With r²SCAN, from the Fermi surface, we obtain for Mo13Nb3 in #221 an average plasma frequency of 6.79 eV.

Calculations on AlCu2GaO4 in #164 with r2SCAN yield a mean atomic volume of 10.4 Å³/atom.

With r²SCAN+rVV10, we obtain for the (10-17) surface plane of ordered Ba0.5Sr0.5O in #166 an E_surf of 0.82 J m-2.

With r²SCAN+rVV10, we obtain for the (11-23) surface plane of Ga4HgP4Se in #160 an E_surf of 0.90 J m-2.

Calculations on AlCOSc in #166 with G0W0 from r²SCAN yield a calculated lowest direct G₀W₀ quasiparticle gap including SOC of 2.85 eV and a calculated G₀W₀+SOC gap difference Eg(direct) − Eg(fundamental) of 1.31 eV.

Calculations on Ca2FeLiN2 in #136 with r2SCAN yield a largest atomic magnetic moment of 2.42 μB, a μ_0M_s of 0.00 T and an energy advantage of parallel spin alignment over the best alternative arrangement of -1 meV per magnetic atom.

Calculations on the (131) surface plane of CoDySi2 in #63 (ISPIN = 1) with r2SCAN yield an E_surf of 1.54 J m-2.

Calculations on Ba2GdMoO6 in #12 with r²SCAN+U yield a B0 of 140 GPa.

With r2SCAN, we obtain for La2Sn2O7 in Fd-3m a R(58.4 nm) from TDDFT of 4.9 %, a R(30.4 nm) from TDDFT of 1.24 %, a TD-DFT optical penetration depth δp at λ = 58.4 nm of 10.1 nm and a TD-DFT optical penetration depth δp at λ = 30.4 nm of 17.9 nm.

With r2SCAN, we obtain for the (10-11) surface plane of Cu2GeS4Sr in #154 an adsorption energy of intact H2 (r²SCAN) of -0.12 eV.

Calculations on aluminium tetraoxycarbide in #36 with DD-RSH-CAM yield a calculated band-gap energy of 6.74 eV.

With HSE06, we obtain for PtGeSe in Pca21 a calculated min. direct gap of 1.48 eV.